First-principles data

- α-cristobalite SiO2(101) with 2.4 OSiMe3 and 2.4 OH per nm², W atom (in a molecule with no bond to the surface; bonded to 4 N) of intact adsorbed W(NtBu)2(NMe2)2, coverage 0.61 per nm²: PBEsol ΔSCF on r²SCAN+rVV10 geometries (remark: not checked against measurements; one of several forms of this termination; less sure for a transition metal in a compound) core-level W 4f7/2 binding-energy shift (relative to W bonded to 4 N in gaseous W(NtBu)2(NMe2)2) -0.68 eV
- monoclinic HfO$_2$ (space group P2$_1$/c, #14), Zr substituting for Hf next to N in an interstitial position, charge 0, spin 1/2, about C1 symmetry, nucleus: Zr with 7 O at 2.05 to 2.32 Å and 1 N at 2.73 Å, part of the defect, 2.73 Å from the atom with the most spin: HSE06 (remark: this charge is never the stable one; the isotropic part is numerically unsure by about 3 MHz; the isotropic part lacks core polarization) ⁹¹Zr Fermi contact term A$_{iso}$ 6.63 MHz
- α-Al2O3 (space group R-3c), Ge on Al's site next to Hf on Al's site, charge -1, spin 1/2, about C3 symmetry, nucleus: O with 2 Al at 1.78 to 1.79 Å and 1 Hf at 2.00 Å, 2.66 Å from the atom with the most spin, mean of 3 alike: HSE06 isotropic part of the ¹⁷O hyperfine tensor -4.10 MHz, anisotropic ¹⁷O hyperfine coupling constant b (A∥ = a + 2b) -2.86 MHz, ¹⁷O quadrupolar coupling constant C$_Q$ -3.58 MHz, asymmetry parameter of the electric-field-gradient (EFG) tensor 0.57, net spin within the atom's Voronoi cell 0.022 electrons, local p-channel spin population (PAW-sphere projection) 0.010 electrons